GGA-PBEsol run on V_Y on the Y-terminated (010) surface of CrB-type YSi, non-reconstructed surface, lowest-γ termination (remark: the same calculation in r2SCAN missed its lab check on pure metals' adatoms; this ideal face wouldn't be stable in equilibrium) finished: diffusion barrier Em along [001] = 2.79 eV, Arrhenius activation energy for diffusion (formation + migration) in direction [001], stoichiometric material at 300 °C = 3.54 eV, migration barrier perpendicular to [001] = 2.87 eV, diffusion activation energy normal to [001], including the defect formation energy, for the stoichiometric crystal at 300 °C = 3.62 eV
DD-r²SCAN run on Ge (germanium), Ru interstitial migration, path: the lowest for long-range travel, charge 0 finished: migration barrier Em = 0.46 eV
GGA-PBEsol run on LuSi (lutetium monosilicide) (space group Cmcm), substitutional Lu on the Si sublattice paired with a single Si vacancy (remark: the same calculation in r2SCAN missed its lab check on diffusion in compounds) finished: Em (∥ a) = 3.61 eV, Ea for diffusion ∥ a, including the formation energy, stoichiometric material at 300 °C = 8.92 eV, migration energy Em (∥ c) = 2.23 eV, c-axis diffusion activation energy Q, E_f + Em, stoichiometric composition at 300 °C = 7.54 eV, migration energy along c, referenced to the lowest-energy metastable state on the migration path = 0.92 eV
GGA-PBEsol run on diffusion of the Al vacancy along the coincidence interface of NiAl(110) with Ru(0001), 8:15 lattice match, 30° rotation, strains of -0.2% and -2.2% in Ru (remark: the same calculation in r2SCAN missed its lab check; an idealized interface) finished: diffusion barrier along [001] = 1.54 eV, diffusion barrier along [11̄0] = 1.77 eV, lowest activation energy for migration along the boundary minus that in the bulk = -0.37 eV, migration barrier in the easiest direction minus the bulk's, plus the segregation energy = -0.78 eV
r²SCAN run on MgO (magnesium oxide), Cl interstitial migration, path: the lowest for long-range travel, charge +1 (remark: not checked against measurements) finished: migration barrier Em = 2.08 eV, pressure derivative of the migration barrier, dE_m/dP = -0.7 Å3, dE_m/dε for in-plane biaxial strain, (001) plane (ε > 0 in tension, min. over orientations) = -147 meV/%, maximum ∂Em/∂ε_biax over orientations, (001) plane, tensile strain positive = 89 meV/%, (∂Em/∂ε)_min over orientations, uniaxial stress along [110], tension positive = -135 meV/%, (∂Em/∂ε)_max over orientations, uniaxial stress along [110], tension positive = 43 meV/%
r²SCAN run on NbN (niobium nitride) (space group P6̄m2), Si diffusion via vacancies, replacing niobium, with a niobium-site vacancy as its partner (remark: not checked against measurements; activation energies built on it missed their lab check) finished: migration energy in the (001) plane = 3.44 eV, upper bound on the migration barrier for three-dimensional diffusion = 3.99 eV, maximum saddle-point energy of the dopant-moving jumps, with the lowest dopant–vacancy pair as zero = 3.44 eV
r²SCAN run on bixbyite indium oxide (space group Ia3̄), Mg interstitial migration, path: the lowest for long-range travel, charge +2 (remark: not checked against measurements) finished: migration barrier Em = 1.12 eV, pressure derivative of the migration barrier, dE_m/dP = 6.5 Å3, dE_m/dε for in-plane biaxial strain, (001) plane (ε > 0 in tension, min. over orientations) = -119 meV/%, maximum ∂Em/∂ε_biax over orientations, (001) plane, tensile strain positive = -25 meV/%, (∂Em/∂ε)_min over orientations, uniaxial stress along [110], tension positive = -92 meV/%, (∂Em/∂ε)_max over orientations, uniaxial stress along [110], tension positive = 55 meV/%
RPBE on r²SCAN geometries run on W (tungsten) (space group Pm3̄n), Co diffusion via vacancies, replacing tungsten, with a tungsten-site vacancy as its partner (remark: not checked against measurements) finished: diffusion barrier along [001] = 2.81 eV, upper bound on the migration barrier for three-dimensional diffusion = 2.85 eV, maximum saddle-point energy of the dopant-moving jumps, with the lowest dopant–vacancy pair as zero = 2.31 eV, binding energy of the solute–vacancy pair (positive values mean binding) = 0.11 eV